Computed values

Formula  Space group  Functional  Result
K3In2Br5  I4/mmm  PET-OMat-S (machine-learned potential)  elastic constant C44 4.47 GPa; Poisson's ratio (Hill average) 0.298; longitudinal speed of sound in a polycrystal 2.718 km/s; transverse speed of sound in a polycrystal 1.458 km/s; elastic Debye temperature 144.7 K
V4Mo3  R-3m  MACE-MPA-0 (machine-learned potential)  elastic constant C44 101.2 GPa; Poisson's ratio (Hill average) 0.382; longitudinal speed of sound in a polycrystal 6.523 km/s; transverse speed of sound in a polycrystal 2.851 km/s; elastic Debye temperature 393.5 K
TiNiZnIn  F-43m  DFT-HSE06  elastic constant C44 73.29 GPa; Poisson's ratio (Hill average) 0.346; longitudinal speed of sound in a polycrystal 4.899 km/s; transverse speed of sound in a polycrystal 2.376 km/s; elastic Debye temperature 321.6 K
TlGa2Al3As6  P3m1  PET-OMat-S (machine-learned potential)  elastic constant C44 24.58 GPa; Poisson's ratio (Hill average) 0.274; longitudinal speed of sound in a polycrystal 4.556 km/s; transverse speed of sound in a polycrystal 2.543 km/s; elastic Debye temperature 288.8 K
KNa3TiS4  P-43m  DFT-PBEsol  elastic constant C44 1.17 GPa; Poisson's ratio (Hill average) 0.388
LaLuSbTe  R3m  MACE-MPA-0 (machine-learned potential)  elastic constant C44 43.84 GPa; Poisson's ratio (Hill average) 0.289; longitudinal speed of sound in a polycrystal 3.494 km/s; transverse speed of sound in a polycrystal 1.903 km/s; elastic Debye temperature 200.9 K
CsKSbF6  P3m1  SevenNet-0 (machine-learned potential)  elastic constant C44 3.00 GPa; Poisson's ratio (Hill average) 0.355; longitudinal speed of sound in a polycrystal 2.445 km/s; transverse speed of sound in a polycrystal 1.160 km/s; elastic Debye temperature 145.1 K
K3ScNb2O8  P-3m1  MACE-MPA-0 (machine-learned potential)  elastic constant C44 13.25 GPa; Poisson's ratio (Hill average) 0.251; longitudinal speed of sound in a polycrystal 4.673 km/s; transverse speed of sound in a polycrystal 2.694 km/s; elastic Debye temperature 344.4 K